First-principles data

Q: What does r2SCAN + T-matrix and Boltzmann transport give for substitutional Sb on the B site in zinc-blende boron arsenide (electrically neutral) (remark: this method missed its lab check; rough, as its electronic state depends on the k-points; rough, as an atom is too loosely held to be harmonic)?
A: The lattice thermal conductivity (LTC) with 1 × 10^17 defects/cm^3 at T = 300 K is 1410 W/m·K, the κL at 300 K with 1 × 10¹⁸ defects/cm³ is 1140 W/m·K, the phonon thermal conductivity at 300 K and a defect density of 1 × 10¹⁹ cm⁻³ is 447 W/m·K and the lattice thermal conductivity at 300 K for a defect concentration of 1 × 10²⁰ cm⁻³ is 87.8 W/m·K.

Q: What does r2SCAN+rVV10 give for MeOH adsorbed on amorphous Si3N4 with 4.3 NH2 and 4.3 NH per nm² (not dissociated, surface concentration 0.86E14 cm-2) (remark: not checked against measurements; one small patch, and a learned potential made the glass; the surface is metastable, as it has a lower form)?
A: The adsorption energy E_ads (negative = exothermic) is -0.78 eV.

Q: What does r2SCAN+rVV10 give for one Ar atom in amorphous HfO2 network (at the migration bottleneck of one glass model, inside a ring with 4 Hf and 4 O members, centred 2.03 Å from the nearest atom before gas insertion, tightest contact 2.41 Å from guest Ar to host O) (remark: a learned potential made the glass; bonds of the glass change; a lower path may be missing)?
A: The length of the activated jump is 2.8 angstrom, the max. net displacement of a matrix atom in the diffusion jump is 0.5 angstrom, the diffusion barrier of that individual hop from its less stable site, with coarser settings is 0.45 eV and the activation energy for that single hop out of the deeper well (coarser computational settings) is 1.30 eV.

Task: estimate the r2SCAN+rVV10 result for a polar tetragonal (P4mm) KNbO3(001) slab between the (001) faces of two short-circuited aluminum electrodes (17 cation planes thick, ending in KO, fcc Al strained to fit the film, abrupt single-domain model) (remark: not checked against measurements; an electrode reconstructed; carriers spilled into the film in r2SCAN+rVV10, so barriers and fields reflect a pinned band edge, not the interface).
Answer: zero-field P⊥ of the film-center structure 20.4 μC/cm²

Q: What does HSE06 on r2SCAN geometries give for a Ga atom (neighbours O at 1.82, 1.84, 1.86 and 1.88 Å; nearest metal Zn at 2.80 Å; 2.32 Å from the defect) at an O vacancy (charge +1; the missing O was bonded to 1 Ga and 3 Zn; nearest metals Zn at 1.4 Å, Zn at 2.1 Å, Zn at 2.2 Å, Ga at 2.3 Å and Zn at 3.4 Å) in a-GaZnO (Ga:Zn = 1:5) (remark: not checked against measurements; a learned potential made the glass; this method's Ga and In couplings were 30 to 70% too small in two measured radicals; the isotropic part lacks core polarization; this form is never the stable one in HSE06)?
A: The ⁶⁹Ga isotropic HFC constant is -37.1 MHz, the ⁶⁹Ga principal hyperfine coupling (smallest in magnitude) is -35.2 MHz, the intermediate-magnitude principal component of the gallium-69 hyperfine interaction is -37.9 MHz and the principal ⁶⁹Ga hyperfine coupling constant of largest magnitude is -38.1 MHz.

Task: estimate the HSE06 on r2SCAN geometries result for a Ga atom (bonded to 5 O; 3.98 Å from the defect) at interstitial H (charge +1; as a hydroxyl; nearest metals Ga at 2.4 Å, In at 2.7 Å, Ga at 3.0 Å, Ga at 3.0 Å and In at 3.1 Å) in a-InGaO (In:Ga = 1:1) (remark: such values missed their lab check; a learned potential made the glass).
Answer: nuclear quadrupole coupling constant C_Q of ⁷¹Ga 16.2 MHz

Q: What does r²SCAN give for the bound H–vacancy pair, with the vacancy on the B site, in TiB2 (titanium diboride) [P6/mmm, hexagonal] (remark: not checked against measurements)?
A: The base-10 logarithm of the number of vacancies per host atom needed to bind half of the hydrogen atoms at 100 °C is -24.8, the base-10 logarithm of the number of vacancies per host atom needed to bind half of the hydrogen atoms at 400 °C is -14.2 and the base-10 logarithm of the number of vacancies per host atom needed to bind half of the hydrogen atoms at 800 °C is -9.2.

Q: What does r²SCAN give for interstitial F in amorphous InGaZnO4 (cooled at 3 K/ps) (charge -1, as a fluoride ion, with F bonded to Ga at 2.08 Å, Zn at 2.15 Å, Zn at 2.17 Å) (remark: a learned potential made the glass)?
A: The highest local vibrational mode frequency of the defect (harmonic, frozen host) is 361 cm^-1 and the net Bader charge of that fluorine atom is -0.81 e.

Task: estimate the DD-r2SCAN result for substitutional Si on the Al site in theta-aluminium oxide (charge-state-specific ground-state geometry) (remark: not checked against measurements).
Answer: (1-/1+) CTL above the VBM 7.61 eV, pressure coefficient of ε(+1/-1) − EV 16 meV/GPa and linear pressure coefficient of E_CBM − ε(+1/-1) 29 meV/GPa

Task: estimate the r2SCAN ΔSCF result for an In atom (neighbours O at 2.09, 2.15, 2.17, 2.20 and 2.30 Å; nearest metal In at 3.20 Å) in amorphous In-Ga-Zn oxide (In:Ga:Zn = 3:1:1) (defect-free, quenched sample 3) (remark: not checked against measurements; a learned potential made the glass).
Answer: In 3d core-level binding energy shift relative to the In average in the defect-free film 0.43 eV

Q: What does rev-vdW-DF2//PBE0-D3(BJ) give for the gas-phase reaction SiBr3CH3 → SiBr3 + CH3 (remark: not checked against measurements)?
A: The reaction enthalpy at 298 K is 351.0 kJ/mol.

Task: estimate the HSE06+rVV10 on r2SCAN+rVV10 geometries result for one Mg atom on a suspended graphene membrane with two adjacent carbon atoms missing (remark: not checked against measurements; a trap on the path costs more to leave; leaving the opening costs more).
Answer: permeation barrier across the sheet, referenced to the landing site 0.29 eV

Q: What does r2SCAN with semicore states give for an O atom (bonded to 2 In and 2 Zn at 1.92 to 2.30 Å) in a-InGaZnO (In:Ga:Zn = 2:2:1) (pristine structure from quench run 8) (remark: such values missed their lab check; a learned potential made the glass)?
A: The ¹⁷O QCC (C_Q) is 2.59 MHz.

Q: What does LAK on r2SCAN geometries give for a Ga atom (neighbours O at 1.84, 1.86 and 1.86 Å; nearest metal Ga at 2.90 Å; 1.81 Å from the defect) with the most spin in its sphere at an O vacancy (charge +1; the missing O was bonded to 1 In and 2 Ga; nearest metals Ga at 1.5 Å, Ga at 1.8 Å, In at 2.2 Å, Ga at 3.4 Å and In at 3.4 Å) in a-InGaZnO (In:Ga:Zn = 1:4:1) (remark: not checked against measurements; a learned potential made the glass; the isotropic part lacks core polarization; this form is never the stable one in HSE06)?
A: The ⁶⁹Ga isotropic HFC constant is 902 MHz, the ⁶⁹Ga principal hyperfine coupling (smallest in magnitude) is 841 MHz, the intermediate-magnitude principal component of the gallium-69 hyperfine interaction is 847 MHz and the principal ⁶⁹Ga hyperfine coupling constant of largest magnitude is 1018 MHz.

Q: What does PBEsol give for substitutional Ag on the Cu site in θ-copper dialuminide (remark: not checked against measurements)?
A: The relaxation volume is 8.6 Å^3, the dE_f/dε for biaxial strain in the (001) plane, tension positive is -59 meV/% and the slope of defect formation energy vs. axial tensile strain, uniaxial stress in the [100] direction is -19 meV/%.

Q: What does harmonic transition-state theory on RPBE//rev-vdW-DF2 give for CH3O* → CH3* + O* on Al/Ni-terminated NiAl(110)?
A: The log10 of the forward rate constant in s⁻¹ at 200 °C is -2.1, the log10 of the forward rate constant in s⁻¹ at 300 °C is 0.6, the log10 of the forward rate constant in s⁻¹ at 400 °C is 2.4 and the log10 kb (s⁻¹ per site, unit coverages) at 300 °C is -0.4.